DFT results

cubic ZnS, (110) surface, 17.0 Å film / DFT-LDA / theoretical lowest direct bandgap: 2.148 eV; vs measured: bulk ZnS (zinc blende, F-43m): band gap 3.7 eV
tetragonal SnSiGe2 (I-42d, tetragonal), (110) surface, 10.3 Å film, hydrogen-capped / HSE06@PBE / EA: 3.27 eV
B2 CoAl, (110) surface, 7.9 Å film / DFT (PBEsol) / theoretical bandgap: 0.00 eV; vs measured: bulk CoAl (Pm-3m): band gap 0 eV (metallic, no gap)
orthorhombic CsCNO (Pnma, orthorhombic), (100) surface, 3.9 Å film / DFT (PBE) / EA: 0.49 eV
hexagonal ScTe (P63/mmc, hexagonal), neutral native Sc interstitial (Sc_i), 32-atom cell, Te-rich / DFT (PBE) / formation enthalpy: 4.58 eV
rhombohedral NaYAsBr (R3m, rhombohedral), (11-20) surface, 8.2 Å film / r2SCAN+rVV10 / theoretical lowest direct bandgap: 1.959 eV
half-Heusler TiPtGe (F-43m) / PET-OMAD-S (machine-learned potential) / formation energy: -0.90 eV per atom
trigonal Cu2HfP2 (P-3m1, trigonal), (10-11) surface, 8.6 Å film / DFT (r2SCAN) / electron work function: 5.35 eV
CuPt-ordered InGaP2 (R3m) / PW91 (remark: doubtful: it includes the strain energy of another functional's geometry) / formation energy: -0.30 eV per atom
monoclinic Ag2Al3 (C2/m, monoclinic) / RPBE / N(E) within ~0.2 eV of EF: 0.298 states/eV per atom
trigonal MgZnTe2 (P3m1, trigonal), (11-20) surface, 8.9 Å film / DFT (PBE) / surface energy γ: 0.22 J m-2
triclinic SnPbGe2Si20 (P1, triclinic) / PET-OMat-S (machine-learned potential) / formation energy: 0.09 eV per atom